First-principles data

We ran DFT-r2SCAN on an Mg atom inserted into amorphous WSi2 (relaxation started from the biggest holes in the network, averaged over sites) (remark: a learned potential made the glass) and found that its QTAIM charge of Mg at the equilibrium position is 1.62 e, its atomic volume of Mg at its relaxed site from Bader analysis is 5.4 Å^3, its Mg magmom, relaxed site is 0 μ_B and its minimum interatomic distance to Mg at its resting site is 2.57 Å.
When an Mg atom inserted into amorphous Ru50Ti50 (relaxation started from the biggest holes in the network, averaged over sites) is calculated with DFT-r2SCAN (remark: a learned potential made the glass), the QTAIM charge of Mg at the equilibrium position is 1.51 e, the atomic volume of Mg at its relaxed site from Bader analysis is 5.4 Å^3, the Mg magmom, relaxed site is 0 μ_B and the minimum interatomic distance to Mg at its resting site is 2.57 Å.
When magnesium diffusing by the vacancy mechanism in AuAl2 (Fm-3m, cubic) (Al-site substitutional–vacancy pair, vacancy also on the Al site) is calculated with DFT-r2SCAN, the net atomic charge of Mg from Bader analysis, lowest-energy state is 1.59 e, the Mg magnetic moment in the lowest-energy configuration is 0 μ_B, the ΔV_rel (ground state) is 1.0 Å^3, the nearest magnesium-gold separation in the lowest-energy state is 2.67 Å and the nearest magnesium-aluminum separation in the lowest-energy state is 3.02 Å.
We ran DFT-r2SCAN on interstitial Mg in borosilicate glass at 4 B : 15 Si (net charge +2, mean of per-cell minimum-energy sites) (remark: the glass is a bond-switching model) and found that its atoms-in-molecules (AIM) charge on Mg is 1.79 e and its net magnetic moment (spin) is 0.0 μ_B.
We ran DFT-r2SCAN on Mg migration by the interstitial mechanism in TaB2 (P6/mmm) and found that its q_Bader(Mg) at the transition state is 1.52 e, its μ(Mg) at the transition state is 0 μ_B, its V_rel (saddle point) is 22.1 Å^3, its closest Mg-B contact in the saddle-point configuration is 1.91 Å and its closest Mg-Ta contact in the saddle-point configuration is 2.23 Å.
When an Mg atom inserted into amorphous Ru70Ta30 (relaxation started from the biggest holes in the network, averaged over sites) is calculated with DFT-r2SCAN (remark: a learned potential made the glass), the Bader charge of Mg at the transition state of the easiest hop is 1.55 e, the Bader atomic volume of Mg at the saddle point of the lowest-barrier jump is 5.0 Å^3, the magnetic moment of Mg at the saddle point of the lowest-barrier hop is 0 μ_B and the minimum Mg–neighbour separation at the saddle point of the most facile hop is 2.45 Å.